r2SCAN meta-GGA run on interstitial H at the coincidence interface of RuAl(110) with Ti-terminated TiN(111), one solute atom per 1.64 nm², matched at 13:21 surface cells, rotated by 11.3°, TiN strained by 1.7% and -1.2% (remark: not checked against measurements; an idealized interface, with no sites tried inside the TiN; the conductor would break within itself first) finished: free-surface segregation energy (interstitial, bulk RuAl reference, solute on the RuAl fracture face, negative = binding) = -1.11 eV
r2SCAN meta-GGA run on interstitial F at the metastable form of the coincidence interface of RuAl(110) with O-terminated α-quartz SiO2(0001), one solute atom per 1.26 nm², matched at 10:6 surface cells, rotated by 0°, SiO2 strained by 1.1% and -1% (remark: not checked against measurements; an idealized interface, with no sites tried inside the SiO2; the partner has distorted; the clean interface may be only metastable; may not be fully relaxed; the host has moments that may be an artifact; the interface was relaxed in a higher electronic state; the conductor would break within itself first; the fracture surfaces are metastable; the bare oxygen-rich face may have a lower form) finished: free-surface segregation energy (interstitial, bulk RuAl reference, solute on the RuAl fracture face, negative = binding) = -5.95 eV
r2SCAN meta-GGA run on C in an interstitial site at the commensurate RuAl(110)/3C-SiC(111) interface with Si termination on the SiC side, one solute atom per 1.64 nm², matched at 13:20 surface cells, rotated by 16.1°, SiC strained by 0.8% and -1.3% (remark: not checked against measurements; an idealized interface, with no sites tried inside the SiC; the host has moments that may be an artifact; includes a transfer of charge that parted faces wouldn't have) finished: free-surface segregation energy from an interstitial site in bulk RuAl (negative if bound), solute on the SiC fracture surface = -0.84 eV
r2SCAN meta-GGA run on interstitial oxygen at the commensurate Ti(0001)/RuAl(110) interface, one solute atom per 1.26 nm², matched at 10:18 surface cells, rotated by 5.3°, Ti strained by -2.2% and -4.2% (remark: not checked against measurements; an idealized interface, with no sites tried inside the Ti; a lower, rearranged form isn't counted; the conductor would break within itself first) finished: free-surface segregation energy from an interstitial site in bulk RuAl (negative if bound) (solute on the Ti fracture surface) = -4.98 eV
r2SCAN meta-GGA run on RuAl(110)/WC-type TaN(0001) CSL heterointerface (Ta-terminated TaN) with interstitial C, one solute atom per 1.51 nm², matched at 6:10 surface cells, rotated by 24.7°, TaN strained by 1.6% and -0.5% (remark: not checked against measurements; an idealized interface, with no sites tried inside the TaN; a lower, rearranged form isn't counted; the host has moments that may be an artifact; the conductor would break within itself first) finished: free-surface segregation energy (interstitial, bulk RuAl reference, solute on the RuAl fracture face, negative = binding) = -1.04 eV